First-principles data

According to rev-vdW-DF2, the band of the O-H stretch of OH bonded to Hf and Si (one mode per cell) at the reacting site before the step O-H* + (O)2HfCl2* → (O)3HfCl* + HCl (earlier: HfCl4 binds at O-H and loses Cl as HCl, then the grafted group loses Cl as HCl to another O-H) on amorphous SiO2 surface with 4.1 OH groups per nm² (cell area 1.5 nm²) (remark: one small patch, and a learned potential made the glass) has a mean length of the stretching bonds of 0.983 Å. At the r2SCAN+rVV10 level, the band of the Hf-F stretch of F bonded to Hf (mixed with the antisymmetric Hf-O stretch of O bonded to three Hf; one mode per cell) on amorphous HfO2 with 6.7 F atoms/nm² (cell area 1.2 nm²) (remark: one small patch, and a learned potential made the glass) shows a mean length of the stretching bonds of 1.895 Å, a Cartesian force constant between the bond's two atoms (along the bond) of 26.3 eV/Å² and a share of the named motion in the band of 69 %. According to rev-vdW-DF2, the band of the Hf-Cl stretch of Cl bonded to Hf (mixed with the motion of the slab's own bonds; the lower in wavenumber of 2 such; one mode per cell) at the reacting site after the step HfCl4 → HfCl3* + Cl* on clean Si(100)-p(2×2) with buckled dimers (cell area 1.2 nm²) (remark: the product may have lower forms) has a mean length of the stretching bonds of 2.388 Å. According to DFT-PBEsol, the band of the antisymmetric C-H stretch of CH3 bonded to N (the higher in wavenumber of 2 such; 3 modes per cell) at the reacting site after the step N-H* + Hf(NMe2)4 → N-Hf(NMe2)3* + HNMe2 on (0001) face of beta-Si3N4 carrying 6.0 NH2 sites and 6.0 NH sites per nm² (cell area 1.5 nm²) (remark: the product may have lower forms) has a mean length of the stretching bonds of 1.104 Å.